At the HSE level, the (110) Rb₂VF₂Cl₄ surface (space group C2/m) (slab thickness = 22.4 Å) shows a surface energy of 0.06 J/m2.
According to PET-OMat-S (machine-learned potential), the (110) surface of Sn (space group Pa-3) (6.4 Å film) (remark: doubtful: the cells may differ in a second way, such as a distortion that only some of them made, so their differences needn't come from the stated change) has a surface energy of 0.21 J/m2. As measured, Sn (I41/amd) has a mean surface energy of 0.68 J/m² (at the melting point).
According to revTPSS, the (001) surface of TiSiO4 (space group P-421m) (5.7 Å film) (remark: doubtful: it includes the strain energy of another functional's geometry) has a surface energy of 0.72 J/m2.
At the r²SCAN level, the (110) La₅AgZn₄ surface (space group P4/mmm) (slab thickness = 7.9 Å) (remark: doubtful: the cells may differ in a second way, such as a distortion that only some of them made, so their differences needn't come from the stated change) shows a surface energy of 0.85 J/m2.
According to N12, the (100) Ti₄N₃ surface (space group I4/mmm) (slab thickness = 10.4 Å) (remark: doubtful: it includes the strain energy of another functional's geometry) has a surface energy of 1.60 J/m2.
At the HSE level, the (11-20) Nb₂CuC surface (space group P6₃/mmc) (slab thickness = 4.7 Å) (remark: doubtful: it includes the strain energy of another functional's geometry) shows a surface energy of 2.46 J/m2.
According to r²SCAN, the (100) Y₄Ga₂O surface (space group I4/mmm) (slab thickness = 4.5 Å) (remark: doubtful: the cells may differ in a second way, such as a distortion that only some of them made, so their differences needn't come from the stated change) has a surface energy of 1.06 J/m2.
According to r²SCAN+D3(BJ), the (100) Rb₂AsOF₅ surface (space group I4mm) (slab thickness = 5.9 Å) has a surface energy of 0.25 J/m2.